{"compound": "wurtzite gallium nitride", "space_group": "P6_3mc", "system": "substitutional boron on the gallium site next to substitutional manganese on the gallium site (B(Ga)–Mn(Ga)), charge +2, spin 1, about Cs symmetry, nucleus: N with 1 Mn at 1.69 Å and 2 Ga at 2.00 Å, 1.69 Å from the atom with the most spin", "method": "r2SCAN on HSE06 geometries", "remark": "in a test radical the isotropic part was over 25% off the all-electron value", "¹⁴N Fermi contact hyperfine constant [MHz]": -1.62, "nitrogen-14 anisotropic hyperfine parameter (A∥ − a)/2 [MHz]": -1.70}
{"compound": "wurtzite aluminum nitride", "system": "substitutional platinum on the aluminum site (Pt(Al)), charge 0, spin 3/2, about C3v symmetry, nucleus: N with 3 Al at 1.87 Å and 1 Pt at 2.10 Å, 2.1 Å from the atom with the most spin", "method": "HSE", "¹⁴N Fermi contact hyperfine constant [MHz]": 7.01, "nitrogen-14 anisotropic hyperfine parameter (A∥ − a)/2 [MHz]": 2.90, "quadrupolar coupling constant CQ for nitrogen-14 [MHz]": 2.51, "asymmetry parameter of the electric-field-gradient (EFG) tensor": 0.00, "net spin within the atom's Voronoi cell [electrons]": 0.263, "PAW-sphere s spin population of the atom [electrons]": 0.010}
{"compound": "h-boron nitride", "space_group": "P6_3/mmc", "system": "substitutional aluminum on the boron site next to substitutional oxygen on the nitrogen site (Al(B)–O(N)), at the measured lattice, charge 0, spin 1/2, about Cs symmetry, nucleus: N with 3 B at 1.44 to 1.47 Å, 1.47 Å from the atom with the most spin, mean of 2 alike", "method": "PBEsol on HSE06 geometries", "¹⁴N Fermi contact hyperfine constant [MHz]": 9.13, "nitrogen-14 anisotropic hyperfine parameter (A∥ − a)/2 [MHz]": 2.62, "quadrupolar coupling constant CQ for nitrogen-14 [MHz]": -0.47, "net spin within the atom's Voronoi cell [electrons]": 0.055}